DFT results

Calculations on SrTa2O6 (strontium tantalum oxide) (space group C2/m, #12) with PBEsol yield a ΔH_f of -3.0 eV/atom.

With LDA, we obtain for a neutral Tl vacancy in Cs2TlCl5 (space group I4mm) (32-atom cell, from the pure elements) (remark: doubtful: it includes the strain energy of another functional's geometry) an energy of formation of 3.9 eV.